Calculated properties

When the loss of one H atom from adsorbed HN(CH3)2 to the Ru(10-11) surface, leaving CH3NHCH2* and H* is calculated with r2SCAN+rVV10//rev-vdW-DF2 (remark: the same calculation in rev-vdW-DF2 missed its lab check), the activation barrier relative to the adsorbed reactant is 0.55 eV and the apparent activation energy relative to the gas-phase reactant is -1.13 eV.
When the reaction Ti(CH3CH(CH3)O)* → Ti(CH3C(CH3)O)* + H* on Si-terminated C49-TiSi2(021) (axes a < c < b) is calculated with r2SCAN+rVV10//rev-vdW-DF2 (remark: the same calculation in rev-vdW-DF2 missed its lab check; the barrier may be too low, as DFT didn't follow the whole path), the activation barrier relative to the adsorbed reactant is 0.97 eV.
We ran rev-vdW-DF2 on the dissociation step *CH3CH2C(O)CCCHCHC → *CH3CH2C(C)O + *CCHCHC on the (321) facet of Mo (remark: this method missed its lab check) and found that its activation barrier relative to the adsorbed reactant is 0.89 eV.
We ran rev-vdW-DF2 on Ti(N(CH3)2)(NH)* → Ti(NH)* + N(CH3)2* on the N/Ti-terminated TiN(100) surface (remark: this method missed its lab check; an earlier saddle may be higher) and found that its activation barrier relative to the adsorbed reactant is 1.68 eV.
We ran RPBE//rev-vdW-DF2 on the loss of one H atom from adsorbed CH2CCH to the Rh(211) surface, leaving CHCCH* and H* and found that its activation barrier relative to the adsorbed reactant is 0.58 eV.
We ran optB88-vdW//rev-vdW-DF2 on SiH2Cl* -> SiHCl* + H* on δ-Ni2Si(100) with Ni termination, in the b < a < c setting (remark: the same calculation in rev-vdW-DF2 missed its lab check) and found that its activation barrier relative to the adsorbed reactant is 0.33 eV.
We ran optB88-vdW//rev-vdW-DF2 on splitting of chemisorbed SiCl2 into adsorbed SiCl and a chlorine adatom on Si-terminated MoSi2(112) with the tetragonal structure (remark: the same calculation in rev-vdW-DF2 missed its lab check) and found that its activation barrier relative to the adsorbed reactant is 0.32 eV and its apparent activation energy relative to the gas-phase reactant is -1.79 eV.
When the reaction SiClOC(CH3)(CHC(CH3)(O))* → SiOC(CH3)(CHC(CH3)(O))* + Cl* on Co/Si-terminated CoSi(100) is calculated with rev-vdW-DF2 (remark: this method missed its lab check; a lower path, on which other bonds change too, may exist), the activation barrier relative to the adsorbed reactant is 0.60 eV.
We ran r2SCAN+rVV10//rev-vdW-DF2 on cyclo[C(CHCH3)CCHCHCH]* -> cyclo[C(CCH3)CCHCHCH]* + H* on Si-terminated NiSi2(111) (remark: the same calculation in rev-vdW-DF2 missed its lab check) and found that its activation barrier relative to the adsorbed reactant is 1.33 eV.
We ran rev-vdW-DF2 on the reaction Ir(cyclo[CCH2CH2CHCHCH2CH2CH])* → Ir* + cyclo[CCH2CH2CHCHCH2CH2CH]* on Ir(211) (remark: this method missed its lab check; a much lower path may exist) and found that its activation barrier relative to the adsorbed reactant is 1.82 eV.
We ran optB88-vdW//rev-vdW-DF2 on the loss of one H atom from adsorbed AlHF to the Al/Co-terminated CoAl(110) surface, leaving AlF* and H* (remark: the same calculation in rev-vdW-DF2 missed its lab check) and found that its activation barrier relative to the adsorbed reactant is 0.02 eV.
We ran r2SCAN+rVV10//rev-vdW-DF2 on the reaction Ta(HCl)N* → TaN* + HCl* on N-terminated ε-TaN(10-11) (remark: the same calculation in rev-vdW-DF2 missed its lab check; freeing the products takes more than this barrier; only an estimate, as no saddle converged; a reactant or product has no intact minimum) and found that its activation barrier relative to the adsorbed reactant is 0.13 eV.
We ran r2SCAN+rVV10//rev-vdW-DF2 on the loss of one H atom from adsorbed CH3C(CH3)OH to the Cu(111) surface, leaving CH3C(CH3)O* and H* (remark: the same calculation in rev-vdW-DF2 missed its lab check) and found that its activation barrier relative to the adsorbed reactant is 0.59 eV.
When CH2CHCH2(ads) → CH2CCH2(ads) + H(ads) on Si-terminated IrSi(011) (axes b < a < c) is calculated with r2SCAN+rVV10//rev-vdW-DF2 (remark: the same calculation in rev-vdW-DF2 missed its lab check), the activation barrier relative to the adsorbed reactant is 1.35 eV.
We ran r2SCAN+rVV10//rev-vdW-DF2 on surface decomposition of AlI2* to AlI* + I* on the Al termination of Al3Ta(110) (remark: the same calculation in rev-vdW-DF2 missed its lab check; the top lies below the separated reactants or products) and found that its activation barrier relative to the adsorbed reactant is 0.41 eV.
We ran rev-vdW-DF2 on the loss of one Cl atom from adsorbed IrCl(CO) to the Al/Ir-terminated IrAl(110) surface, leaving Ir(CO)* and Cl* (remark: this method missed its lab check) and found that its activation barrier relative to the adsorbed reactant is 0.54 eV.
When the loss of one H atom from adsorbed CH2C(C)NCHC to the Ni(111) surface, leaving CHC(C)NCHC* and H* is calculated with RPBE//rev-vdW-DF2, the activation barrier relative to the adsorbed reactant is 0.75 eV.
When cyclo[CH2CH2CH2CH2CH]_ads → cyclo[CH2CH2CH2CHCH]_ads + H_ads at the Al/Ni-terminated NiAl(110) surface is calculated with rev-vdW-DF2 (remark: this method missed its lab check), the activation barrier relative to the adsorbed reactant is 0.59 eV.
When the reaction TiCpCl* → TiCl* + (Cp)* on Al-terminated γ-TiAl(110) is calculated with r2SCAN+rVV10//rev-vdW-DF2 (remark: the same calculation in rev-vdW-DF2 missed its lab check; the energy of spin polarization is rev-vdW-DF2's; the saddle has no imaginary mode on a rigid slab; the slab's lower magnetic state isn't used), the activation barrier relative to the adsorbed reactant is 1.94 eV.
When the loss of one H atom from adsorbed CH2C to the Hf/N-terminated HfN(100) surface, leaving CHC* and H* is calculated with rev-vdW-DF2 (remark: this method missed its lab check; the program warned about an electronic state), the activation barrier relative to the adsorbed reactant is 0.34 eV.
We ran optB88-vdW//rev-vdW-DF2 on the reaction Cu(dmap)2* → Cu(CH3N(CH3)CH2CH(CH2)O)(dmap)* + H* on Al-terminated θ-CuAl2(001) (dmap: 1-dimethylamino-2-propoxide) (remark: the same calculation in rev-vdW-DF2 missed its lab check) and found that its activation barrier relative to the adsorbed reactant is 1.68 eV and its apparent activation energy relative to the gas-phase reactant is -3.16 eV.
We ran r2SCAN+rVV10//rev-vdW-DF2 on the reaction SiICH3* → CH3* + SiI* on Si-terminated PtSi(011) (axes b < a < c) (remark: the same calculation in rev-vdW-DF2 missed its lab check) and found that its activation barrier relative to the adsorbed reactant is 1.18 eV.
When the reaction Ti(cyclo[CCHCHCHCH])(N(CH3)2)3* → Ti(N(CH3)2)3* + cyclo[CCHCHCHCH]* on Si-terminated TiSi(210) (axes b < c < a) is calculated with optB88-vdW//rev-vdW-DF2 (remark: the same calculation in rev-vdW-DF2 missed its lab check), the activation barrier relative to the adsorbed reactant is 0.95 eV.